Q: What does r²SCAN with HSE06 band edges give for Y on Ba's site in BaGaF5 [P212121]?
A: The E_ZPL (hole capture, initial charge -1) is 6.47 eV, the relaxation energy E_rel (hole capture, initial charge -1) is 2.25 eV, the avg. phonon energy (h⁺ capture at q = -1) is 40 meV, the lower-bound estimate of the Huang–Rhys parameter S for hole trapping in charge state -1 is 56.5, the classical nonradiative hole-trapping barrier (defect charge -1 before capture) is 1.98 eV and the luminescence peak if a centre of charge -1 captures a hole radiatively is 4.22 eV.

Q: What does r²SCAN with HSE06 band edges give for a Si-on-Be antisite defect in monoclinic Na2BeSiO4 [P2_1/c] (remark: further charges may be stable)?
A: The E_ZPL (hole capture, initial charge 0) is 4.44 eV, the relaxation energy E_rel (hole capture, initial charge 0) is 2.51 eV, the avg. phonon energy (h⁺ capture at q = 0) is 59 meV, the classical nonradiative hole-trapping barrier (defect charge 0 before capture) is 0.37 eV, the luminescence peak if a centre of charge 0 captures a hole radiatively is 1.93 eV and the full width at half maximum of the emission band at 300 K for hole capture at charge 0 is 1.00 eV.

Q: What does DD-RSH-CAM give for a Ru interstitial in 2H-WSe2?
A: The E_ZPL (hole capture, initial charge 0) is 0.81 eV, the relaxation energy E_rel (hole capture, initial charge 0) is 0.13 eV, the avg. phonon energy (h⁺ capture at q = 0) is 24 meV, the lower-bound estimate of the Huang–Rhys parameter S for hole trapping in charge state 0 is 5.6, the classical nonradiative hole-trapping barrier (defect charge 0 before capture) is 0.87 eV and the luminescence peak if a centre of charge 0 captures a hole radiatively is 0.68 eV.

Q: What does DFT-HSE06 give for Mg on Ga's site in hexagonal InGaO3 [P63/mmc]?
A: The zero-phonon line for electron capture in charge state 0 is 2.40 eV, the reorganisation energy λ for electron capture by a centre of charge 0 is 1.13 eV, the average phonon energy ⟨ħω⟩ for electron trapping at a defect of charge 0 is 57 meV, the Huang–Rhys factor S (lower bound, electron capture, q = 0) is 19.6, the classical electron capture barrier ΔEb (initial charge 0) is 0.36 eV and the free-to-bound emission peak (radiative electron capture, initial q = 0) is 1.27 eV.